First-principles data

At the r²SCAN+U level, Mn3Fe2O8 (space group C2/m) shows a density of 4.47 g/cm³ and an energy above competing phases of 39 meV/atom.
According to PBE, NaAl2I7 (space group Fdd2, no. 43) has a density of 2.17 g/cm³, an energy above competing phases of -8 meV/atom and a cohesive energy of 2.54 eV/atom.
At the r2SCAN level, KB2F7 (space group Pca21, no. 29) shows a density of 2.38 g/cm³, an energy above competing phases of 17 meV/atom and a cohesive energy of 5.07 eV/atom.
According to r2SCAN, KNi4Te2Se (space group P4/mmm) has a density of 6.29 g/cm³, a cohesive energy of 3.62 eV/atom and a states at Fermi level of 0.898 per eV per atom.